Calculated properties

compound; symmetry; system; theory; remark; result
ordered Sn1.5Si1.5C; P3m1; -; DFT (PBEsol); -; formation energy 0.22 eV atom⁻¹
B2NP; Pmm2; -; DFT (LDA); -; CBM effective mass 0.65 mₑ
O6Pb2SnZr; Pmm2; -; DFT (PBEsol); -; volume per atom 14.1 Å3/atom
C2CuHgO6; R-3; -; revPBE; doubtful: it includes the strain energy of another functional's geometry; formation energy -0.89 eV atom⁻¹
Ga2LiPt; Fm-3m; -; DFT (PBE); without LO-TO splitting; maximum zone-center phonon frequency (no LO-TO splitting) 340 cm-1
AgPt2Zn; P4/mmm; -; rSCAN; doubtful; mean magnitude of the group velocity on the Fermi surface 6.211 10⁵ m/s
Bi2Sn3; Pn-3m; external pressure of 2 GPa; DFT (PBEsol); -; "length of lattice vector a 7.093 angstrom; ρ_calc 7.203 g/cm^3; avg. NN distance rNN 3.072 angstrom; minimum first-shell distance around Bi 3.072 angstrom; longest Bi bond length in the first coordination shell 3.072 angstrom; ΔV/V0 -4.575 %"
cadmium germanium phosphide chalcopyrite; -; +0.75% [100] uniaxial strain; PET-MAD-S 1.6+D3(BJ) (machine-learned potential); -; "strain energy 0.230 meV per atom; uniaxial stress (tension positive) 0.472 GPa"
AlAs3In6P4; R3m; -; DFT (LDA); doubtful: the gap is so narrow that the bands may be inverted; hole eff. mass (directional harmonic avg.) 0.069 mₑ
ordered Zn2Sn0.5Si0.5O4; I-4; -; SevenNet-0 (machine-learned potential); -; incompressibility 111 GPa
SSeSn; -; 2D form; rev-vdW-DF2; -; electron affinity 5.57 eV
AlGa5P6; P3m1; -; DFT (PBEsol); -; "ρ_calc 3.854 g/cm^3; avg. NN distance rNN 2.354 angstrom; length of lattice vector a 3.837 angstrom; lattice parameter c 18.97 angstrom; average P-site bond length (4 nearest neighbors) 2.357 angstrom"
ordered Hf0.5Zr0.5Ni3; P-6m2; -; vdW-DF-C09; -; electronic DOS in a window of about ±0.2 eV centered on the Fermi energy 0.246 states/eV per atom
scandium orthophosphate; I-4; -; PET-OMAD-S (machine-learned potential); without LO-TO splitting; maximum zone-center phonon frequency (no LO-TO splitting) 1064 cm-1
Se5Ta2; Cmmm; -; DFT (r2SCAN); -; electronic DOS in a window of about ±0.2 eV centered on the Fermi energy 0.569 states/eV per atom
Sb2SC; P63/mmc; -; DFT (PBEsol); -; electronic DOS in a window of about ±0.2 eV centered on the Fermi energy 0.260 states/eV per atom